DFT results

Q: What does GGA-PBEsol give for RbNa₂H₃ [#71] (-0.75% [001] uniaxial strain)?
A: The V/N is 17.9 Å³/atom.

Q: What does AM05 give for CrSi₂ [#70]?
A: The ΔE_f is -0.49 eV per atom.
In experiments on CrSi2 (P6222), the formation enthalpy is -23.1 kcal/mol, or -0.334 eV/atom (298 K).

Task: estimate the r²SCAN result for FeMn3Al4 [P4/mmm].
Answer: ΔE_f -0.26 eV per atom

Task: estimate the HSEsol result for Ag3AuS2 [R-3m].
Answer: computed energy gap 2.64 eV

Q: What does HSE06 give for tetragonal perovskite KNbO₃?
A: The computed energy gap is 2.95 eV.

Task: estimate the GGA-PBEsol result for RuTi3CN [Amm2].
Answer: ΔE_f -0.82 eV per atom

Q: What does r²SCAN give for Hf₄PtPd [#123] (+2.4% [001] uniaxial strain) (remark: doubtful)?
A: The elastic strain energy is 2.881 meV/atom.

Q: What does SCAN+rVV10 give for BeZn2O3 [Imm2]?
A: The computed energy gap is 2.26 eV.